Task: estimate the PBEsol result for C13H11Br2N2Sb (Cm) (+1% biaxial strain in the (001) plane) (remark: doubtful: the cell may not be fully relaxed).
Answer: reciprocal of the direction-averaged inverse hole effective mass 8.436 mₑ

Q: What does r²SCAN give for Rh3Ir5 (I-4m2, #119)?
A: The average nearest-neighbour interatomic distance is 2.695 Å, the lattice parameter a is 3.833 Å, the lattice parameter c is 15.34 Å and the average distance from the Ir site to its 12 nearest neighbors is 2.710 Å.